Compound  Case  Method  Remark  Enthalpy at 298 K relative to the separated reactants [kJ/mol]
the reactant complex of the gas-phase reaction WF6 + SiH(NH2)3 → WHF5 + SiF(NH2)3  singlet; second reactant: a molecular model of a hydride on nitride; surface modeled: silicon nitride  ωB97M-V//ωB97X-D3(BJ)  not checked against measurements  -40.6
prereaction complex for the ligand exchange AlH(CH3)2(g) + Al(C2H5)3(g) → Al(C2H5)(CH3)2(g) + AlH(C2H5)2(g)  singlet  PBE0-D3(BJ)//ωB97X-D3(BJ)  not checked against measurements  -99.6
encounter complex in the gas-phase addition reaction of MoO2I2 with H2O yielding MoO(OH)2I2  singlet  PBE0-D3(BJ)//ωB97X-D3(BJ)  not checked against measurements  -27.9
post-reaction complex of the ligand exchange MoOF4 + AlH(CH3)2 → MoH(O)F3 + Al(CH3)2F in the gas phase  singlet  PBE0-D3(BJ)//ωB97X-D3(BJ)  not checked against measurements  -194.1
RuOF3···CH3F product complex formed by gas-phase abstraction from RuOF4 by CH3  doublet  PW6B95-D3(BJ)//ωB97X-D3(BJ)  not checked against measurements  -241.8
reactant-side complex (gas-phase oxidative addition, Co(CO)3 + NH3 → CoH(NH2)(CO)3)  doublet  ωB97M-V//ωB97X-D3(BJ)  not checked against measurements  -61.9
reactant complex of the gas-phase reaction HfCpCl3 + Si(NH2)(OSiH3)3 → Hf(NH2)CpCl2 + SiCl(OSiH3)3  singlet; second reactant: a molecular model of an amino group on oxide; surface modeled: silicon oxynitride  PW6B95-D3(BJ)//ωB97X-D3(BJ)  not checked against measurements  -106.8
reactant-side complex (gas-phase oxidative addition, RhCl(CO)2 + H2O → RhH(OH)Cl(CO)2)  singlet  ωB97M-V//ωB97X-D3(BJ)  not checked against measurements  -107.6
the reactant complex of the gas-phase reaction MoO2Br2 + B(OH)(OSiH3)2 → MoO2(OB(OSiH3)2)Br + HBr  singlet; second reactant: a molecular model of boron's hydroxyl; surface modeled: silica  r2SCAN-D4//ωB97X-D3(BJ)  not checked against measurements  -24.2
the reactant complex of the gas-phase oxidative addition Ir(acac)(CO) + HCl → IrH(acac)Cl(CO)  singlet; acac: acetylacetonate  PW6B95-D3(BJ)//ωB97X-D3(BJ)  not checked against measurements  -96.6
reactant complex of the gas-phase oxidative addition Ir(MeCp) + SiH2Cl2 → Ir(SiH2Cl)(MeCp)Cl  triplet  PBE0-D3(BJ)//ωB97X-D3(BJ)  not checked against measurements; strong spin-orbit coupling is left out  -14.6
an intermediate of the gas-phase ligand exchange Rh(CH2CHCH2)3 + BH3 → RhH(CH2CHCH2)2 + BH2CH2CHCH2  singlet, with both the old and the new bonds  PW6B95-D3(BJ)//ωB97X-D3(BJ)  not checked against measurements  -108.2